Calculated properties

adsorbed MoOCl<sub>4</sub> on a bare monoclinic HfO<sub>2</sub> (-111) surface, undissociated, 0.76 molecules/nm² by r2SCAN+rVV10 → closest bonding distance of adsorbate Cl to surface Hf 2.54 Å, closest bonding distance of adsorbate Mo to surface O 1.84 Å, largest Δr(Mo–Cl) upon adsorption 0.402 Å, largest Δr(Mo–O) upon adsorption 0.012 Å